Simulation summary

| crystal | case | functional | remark | result |
|---|---|---|---|---|
| atomic Rh bound to the silicon-modified Rh(211) surface (23.4 Si adatoms per nm²) | lateral cell area: 1.07 nm² | rev-vdW-DF2 | the surface itself rearranges; the layer rearranges into a lower form than its reference; an adsorbed state may be short-lived; the layer has a lower arrangement that the search missed | shortest bond from adsorbate Rh to surface Si 2.34 Å |
| Rh(CH3C(O)CHC(CH2)O)(CO)2 adsorbed on Si-terminated MnP-type RhSi(011) (axes b < a < c) | - | rev-vdW-DF2 | - | shortest bond from adsorbate Rh to surface Si 2.37 Å; shortest bond from adsorbate Rh to surface Rh 2.79 Å; shortest bond from adsorbate C to surface Si 1.96 Å; shortest bond from adsorbate O to surface Si 1.70 Å; shortest bond from adsorbate C to surface Rh 2.10 Å; longest C-C bond length within the adsorbate 1.49 Å |